Simulation summary

crystal, functional, remark, E_c − E_F at the interface [eV], E_F − E_v at the interface [eV]
Ba₄Sb₂O (001) (I4/mmm) covered by HfW₂ (100) (Fd-3m), r2SCAN+rVV10 with HSE06 band edges, this method failed a lab check: a barrier's change between two metals on one substrate, 0.39, 0.56